Computed values

Task: estimate the LAK result for H on O's site in a stack of monoclinic ZrO2(010) between TiN(001) electrodes with 5.5 more O per nm² (2.0 Å from the electrode's outer plane at interface 1, at a site bonded to 1 Ti + 2 Zr, 9.2×10¹³ per cm²) (remark: one site in one model; the defect moves or rebonds away from this site; includes another atom's leaving its site; includes a wider rearrangement of the stack; only its sign was checked against measurements).
Answer: shift of the electron barrier (positive if the effective work function rises) -0.07 eV

Q: What does HSE06 give for Si substituting for Zr in a stack of orthorhombic Hf0.5Zr0.5O2 sandwiched between TiN(111) electrodes (2.1 Å from the outer electrode plane, interface 1, nearest neighbours 6 O, 6.3×10¹³ per cm²) (remark: one site in one model; the defect moves or rebonds away from this site; includes another atom's leaving its site; includes a wider rearrangement of the stack; the oxide holds a little charge at the Fermi level; run without spin; only its sign was checked against measurements)?
A: The shift of the electron barrier (positive if the effective work function rises) is 0.10 eV.

Task: estimate the r2SCAN result for O_i in an m-HfO2(001) stack with TiN(111) electrodes on both sides (0.9 Å from the outermost atomic plane of the electrode at interface 1, 6.3×10¹³ cm⁻²) (remark: one site in one model; only its sign was checked against measurements).
Answer: shift of the electron barrier (positive if the effective work function rises) 0.04 eV